Simulation summary

an isolated pair of neutral C and V atoms, lowest electronic state found, head-on collision, by centre-of-mass energy
functional: scalar-relativistic LDA
remark: not checked against measurements
closest-approach distance at 1000 eV: 0.3276 Å
closest-approach distance at 3000 eV: 0.2007 Å

gaseous Ta(GeH3)Cl4
functional: PBE0-D3(BJ)
Ta-L bond length (L bound through Ge): 2.676 Å
shortest Ta-Cl bond length (center to ligand): 2.263 Å
r_max(Ta–Cl), central atom to ligand: 2.293 Å
partial charge on the central Ta from IAO population analysis: 1.16 e
Bader charge of the central Ta atom: 2.22 e

Ge2 Lu1 Ni2 (I4/mmm, tetragonal), r2SCAN-relaxed structure
functional: LAK + Boltzmann transport with a constant relaxation time
remark: the same calculation in r2SCAN missed its lab check on Hall coefficients for a constant mean free path; the mean Hall coefficient's sign depends on the scattering that is assumed
ordinary Hall effect (OHE) coefficient in a weak a-axis magnetic field at 295 K (negative for electrons): 1.73 ×10⁻¹⁰ m³/C
ordinary weak-field Hall coefficient at 295 K with the field along the c axis (negative for electron-like carriers): -1.08 ×10⁻¹⁰ m³/C
ordinary Hall effect (OHE) coefficient averaged over orientations at 295 K (weak field, negative for electrons): 0.793 ×10⁻¹⁰ m³/C

β-Si3N4(0001) with 6.0 NH2 and 6.0 NH per nm², reaction N-H* + ZnEt2 → N-ZnEt* + C2H6 (first ligand exchange), 1.50 nm² cell
functional: r²SCAN+rVV10
d(H–C) at the TS (bond formed): 1.48 Å
d(Zn–N) at the TS (bond formed): 2.00 Å
d(N–H) at the TS (bond cleaved): 1.29 Å
d(Zn–C) at the TS (bond cleaved): 2.29 Å
lower bound on the imaginary frequency of the transition state: 1440 cm⁻¹

Mg-doped polar orthorhombic Hf0.5Zr0.5O2 (Pca2₁) with Mg on 3.12% of cation sites and charge-compensating vacancies on 1.56% of O sites, (111) film, -3% biaxial strain, one Zr16Hf15MgO63 SQS
functional: r²SCAN+rVV10
mean Mg charge state from Bader partitioning, positive for electron loss: 1.76 e
mean Hf charge state from Bader partitioning, positive for electron loss: 2.72 e
mean Zr charge state from Bader partitioning, positive for electron loss: 2.68 e
mean O charge state from Bader partitioning, positive for electron loss: -1.36 e

4H-SiC (P63mc), F on C's site next to interstitial F, 4H polytype, charge +1, spin 1/2, on the quasi-cubic site of C, about C1 symmetry, nucleus: Si with 1 F at 1.76 Å and 3 C at 1.83 to 1.85 Å, 3.64 Å from the atom with the most spin
functional: r²SCAN on HSE06 geometries
remark: probably depends on the cell's size
N↑ − N↓ in the atom's Voronoi cell: 0.086 electrons

neutral H atom interacting with a neutral Pd atom in vacuum, lowest-energy electronic solution found, vs. two non-interacting atoms
functional: scalar-relativistic PBE0
remark: not checked against measurements
E_int at R = 0.25 Å: 602.8 eV
E_int at R = 0.3 Å: 412.8 eV
E_int at R = 0.35 Å: 288.9 eV
E_int at R = 0.4 Å: 204.4 eV
E_int at R = 0.45 Å: 145.9 eV
E_int at R = 0.5 Å: 105.0 eV

the reaction COH* → CO* + H* on Si-terminated Mo3Si(110)
functional: r²SCAN+rVV10//rev-vdW-DF2
remark: the same calculation in rev-vdW-DF2 missed its lab check
activation energy (Ea) relative to the adsorbed reactant state: 0.43 eV